α-Zn3P2 [P42/nmc]
functional: r2SCAN
density: 4.69 g/cm³
energy above competing phases: -73 meV/atom
cohesive energy: 2.51 eV/atom
measured: density = 4.55 g/cm³ (tetragonal, 286 K)

orthorhombic Be13Pd2LiB2 [Amm2, #38]
functional: r2SCAN
density: 3.85 g/cm³
cohesive energy: 4.17 eV/atom
states at Fermi level: 0.156 per eV per atom

hexagonal CuY8P5S3 [P63/mmc, #194]
functional: r2SCAN
density: 4.70 g/cm³
energy above competing phases: 33 meV/atom
cohesive energy: 5.62 eV/atom
states at Fermi level: 0.33 per eV per atom

TiSiTe [P-3m1]
functional: optB86b-vdW
density: 5.42 g/cm³
energy above competing phases: 204 meV/atom
states at Fermi level: 0.37 per eV per atom

tetragonal Mg2SiTe4 [I-4, #82]
functional: r2SCAN
density: 4.23 g/cm³
energy above competing phases: 46 meV/atom
cohesive energy: 3.06 eV/atom

rhombohedral TiCrO3 [R3c, #161]
functional: r2SCAN
density: 4.92 g/cm³
cohesive energy: 6.12 eV/atom
states at Fermi level: 0.105 per eV per atom

orthorhombic AuTlS [Cmcm, #63]
functional: r2SCAN
density: 8.75 g/cm³
energy above competing phases: 32 meV/atom
cohesive energy: 3.13 eV/atom

monoclinic Al4Zn4Sb3AsTe4 [Pm, #6]
functional: r2SCAN+rVV10
density: 4.93 g/cm³
energy above competing phases: 21 meV/atom
cohesive energy: 3.11 eV/atom

sulvanite-type TaCu3Se4
functional: r2SCAN
density: 6.27 g/cm³
energy above competing phases: -90 meV/atom
cohesive energy: 4.32 eV/atom

orthorhombic Zn3Cs2Te4 [Ibam, #72]
functional: r2SCAN
density: 5.10 g/cm³
energy above competing phases: -15 meV/atom
cohesive energy: 2.52 eV/atom

cubic BiNaTeSe [F-43m, #216]
functional: r2SCAN+rVV10
density: 6.28 g/cm³
energy above competing phases: 10 meV/atom
cohesive energy: 2.95 eV/atom

orthorhombic LaB [Cmcm, #63]
functional: r2SCAN+rVV10
density: 5.61 g/cm³
energy above competing phases: 38 meV/atom
cohesive energy: 5.63 eV/atom
states at Fermi level: 0.75 per eV per atom

tetragonal TiMnN2 [I-42d, #122]
functional: r2SCAN
density: 4.53 g/cm³
energy above competing phases: 29 meV/atom
cohesive energy: 5.61 eV/atom

2H-CuInO2 [P63/mmc]
functional: r2SCAN+U
density: 6.37 g/cm³
energy above competing phases: 10 meV/atom

monoclinic HgSe2 [C2/c, #15]
functional: r2SCAN+rVV10
density: 7.22 g/cm³
cohesive energy: 2.10 eV/atom
states at Fermi level: 0.031 per eV per atom

TlSn2Br5 [Pna21]
functional: r2SCAN+rVV10
density: 5.48 g/cm³
energy above competing phases: 17 meV/atom
cohesive energy: 2.95 eV/atom

hexagonal Li3O4 [P-6m2, #187]
functional: r2SCAN
density: 2.35 g/cm³
energy above competing phases: 24 meV/atom
cohesive energy: 3.57 eV/atom

monoclinic Cd4SiAs4 [P21, #4], nonmagnetic calculation
functional: r2SCAN+rVV10
density: 5.90 g/cm³
cohesive energy: 2.61 eV/atom

rhombohedral Bi3PbIn3Ni7Zr6Th [R3, #146]
functional: r2SCAN+rVV10
density: 9.34 g/cm³
energy above competing phases: 31 meV/atom
cohesive energy: 5.08 eV/atom

tetragonal ordered W0.5Mo0.5Si2 [P4/mmm, #123]
functional: r2SCAN
density: 8.11 g/cm³
energy above competing phases: 0 meV/atom
cohesive energy: 5.77 eV/atom
states at Fermi level: 0.07 per eV per atom

hexagonal MgLiB4 [P6/mmm, #191]
functional: r2SCAN
density: 2.22 g/cm³
energy above competing phases: 126 meV/atom
cohesive energy: 4.78 eV/atom
states at Fermi level: 0.22 per eV per atom

monoclinic HgMg2Bi2SrNa6O12 [P2, #3]
functional: r2SCAN
density: 5.83 g/cm³
cohesive energy: 3.88 eV/atom

tetragonal SnAg3 [I4/mmm, #139]
functional: r2SCAN+rVV10
density: 9.94 g/cm³
energy above competing phases: 23 meV/atom
cohesive energy: 3.22 eV/atom
states at Fermi level: 0.29 per eV per atom
measured: SnAg3 (Pmmn): density = 9.83 g/cm³ (aged filings)

orthorhombic ordered In0.25Ga0.75As [Pmn21, #31]
functional: r2SCAN
density: 5.38 g/cm³
energy above competing phases: 19 meV/atom
cohesive energy: 3.22 eV/atom

tetragonal Cd4Te3I2 [I-4m2, #119]
functional: rev-vdW-DF2
density: 5.36 g/cm³
energy above competing phases: 9 meV/atom

trigonal ZnCdMgAs2 [P3m1, #156]
functional: r2SCAN+rVV10
density: 5.42 g/cm³
energy above competing phases: 24 meV/atom
cohesive energy: 2.56 eV/atom

monoclinic K5ReC6N6 [C2/m, #12]
functional: r2SCAN+rVV10
density: 2.83 g/cm³
energy above competing phases: -72 meV/atom
cohesive energy: 5.39 eV/atom

pyrochlore Rh2Bi2O7
functional: r2SCAN
density: 9.00 g/cm³
energy above competing phases: -3 meV/atom
cohesive energy: 4.32 eV/atom
states at Fermi level: 0.45 per eV per atom

cubic InPtLi2 [F-43m, #216]
functional: r2SCAN
density: 8.49 g/cm³
energy above competing phases: -48 meV/atom
cohesive energy: 3.44 eV/atom
states at Fermi level: 0.34 per eV per atom

NaAl4W3Re4O27 [P21]
functional: r2SCAN
density: 6.11 g/cm³
energy above competing phases: 56 meV/atom
cohesive energy: 6.05 eV/atom
states at Fermi level: 0.17 per eV per atom

orthorhombic Ag3Ge [Pmma, #51], nonmagnetic calculation
functional: r2SCAN
density: 8.67 g/cm³
cohesive energy: 3.02 eV/atom
states at Fermi level: 0.282 per eV per atom

β-FeSi2
functional: r2SCAN
density: 5.08 g/cm³
energy above competing phases: -100 meV/atom
cohesive energy: 4.95 eV/atom
measured: density = 4.93 g/cm³ (β, orthorhombic, X-ray)